DFT results

We ran r²SCAN on Fe5Ni3 (space group Cmmm, #65) and found that its bulk modulus is 180 GPa.

We ran r²SCAN on Ag2CdSnTe3S (space group Cm, #8) and found that its bulk modulus is 44 GPa.

We ran r²SCAN on LaPrMn4Si4 (space group P4/mmm, #123) and found that its bulk modulus is 87 GPa.

When Bi2CdO5 (space group Pbca) is calculated with r²SCAN, the bulk modulus is 94 GPa.

When HfIrZn (space group Pnma, #62) is calculated with r²SCAN, the bulk modulus is 173 GPa.

We ran r2SCAN+rVV10 on TmMgZn (space group P-62m) and found that its bulk modulus is 64 GPa.

We ran r²SCAN on CuAu-ordered Ga2SbAs (space group P-4m2) and found that its bulk modulus is 61 GPa.

We ran r2SCAN+rVV10 on Ca6HfSe8 (space group Fm-3m, #225) and found that its bulk modulus is 48 GPa.

We ran r²SCAN on ordered Hf0.5Ti2.5N2 (space group C2/m, #12) and found that its bulk modulus is 216 GPa.

When Co2Al9 (space group P2_1/c, #14) is calculated with r²SCAN, the bulk modulus is 116 GPa.

We ran r²SCAN on TiMo3B4 (space group Amm2) and found that its bulk modulus is 301 GPa.

We ran r²SCAN on LiAg4F5 (space group I4, #79) and found that its bulk modulus is 65 GPa.

When Ti2NbTl (space group Cmcm, #63) is calculated with r²SCAN, the bulk modulus is 125 GPa.

We ran r²SCAN on CaAl2S4 (space group Fddd) and found that its bulk modulus is 48 GPa.

When RbBa4Sb3O (space group I4/mcm, #140) is calculated with r²SCAN, the bulk modulus is 26 GPa.

When SbTeBr (space group P3m1) is calculated with r2SCAN+rVV10, the bulk modulus is 24 GPa.